Q: What does rev-vdW-DF2 give for an isolated sheet of NbMoS2Se2 (space group Cm) (2 monolayers)?
A: The density of states within about 0.2 eV of the Fermi level is 0.574 states/eV per atom.

Q: What does DFT-PBEsol give for a slab model of the (100) surface of Y2Mo2Ge2C (ca. 9 Å thick, in the ordered crystal's own setting)?
A: The density of states within about 0.2 eV of the Fermi level is 0.559 states/eV per atom.

Task: estimate the DFT (r2SCAN) result for the (110) surface of Ta2Pd3 (space group I4/mmm) (6.0 Å film).
Answer: density of states within about 0.2 eV of the Fermi level 0.786 states/eV per atom

Task: estimate the DFT-PBEsol result for La2PdZn (space group P21/m).
Answer: density of states within about 0.2 eV of the Fermi level 0.939 states/eV per atom, shear modulus (Hill average) 10.85 GPa, Young's modulus (Hill average) 30.41 GPa, Poisson's ratio (Hill average) 0.401, longitudinal speed of sound in a polycrystal 2.978 km/s and transverse speed of sound in a polycrystal 1.212 km/s

Q: What does DFT-PBEsol give for the (010) surface plane of Y6GeTe3Se2 (space group C2/m) (d_slab = 12.4 Å)?
A: The density of states within about 0.2 eV of the Fermi level is 0.551 states/eV per atom.

Q: What does HISS give for the (001) surface of Ca2Pd2Au3 (space group C2/m) (6.4 Å film)?
A: The density of states within about 0.2 eV of the Fermi level is 0.343 states/eV per atom.

Q: What does TASK give for the (001) surface plane of AuSn (space group Pnma) (d_slab = 11.1 Å) (remark: doubtful)?
A: The density of states within about 0.2 eV of the Fermi level is 0.444 states/eV per atom.

Q: What does DFT-PBEsol give for a slab model of the (11-20) surface of CoPt2Ni2Si4 (slab thickness of about 8 Å)?
A: The density of states within about 0.2 eV of the Fermi level is 0.647 states/eV per atom.

Task: estimate the DFT-PBEsol result for the (001) surface plane of Fe5Ni6Ge (space group Immm) (d_slab = 10.5 Å).
Answer: density of states within about 0.2 eV of the Fermi level 0.869 states/eV per atom, spin polarisation near the Fermi level -49.00 % and largest spin moment on one atom 2.974 μB

Q: What does DFT-PBEsol give for the (110) surface plane of Ta3W4Cr (space group P4/mmm) (d_slab = 11.1 Å)?
A: The density of states within about 0.2 eV of the Fermi level is 0.706 states/eV per atom.

Task: estimate the r²SCAN+SOC result for the (110) surface of Mg3Au4Zn (space group P4/mmm) (4.6 Å film).
Answer: density of states within about 0.2 eV of the Fermi level 0.378 states/eV per atom

Q: What does DFT (r2SCAN) give for the (100) surface plane of BaAuZnGa2 (space group I-4m2) (d_slab = 9.2 Å)?
A: The density of states within about 0.2 eV of the Fermi level is 0.538 states/eV per atom.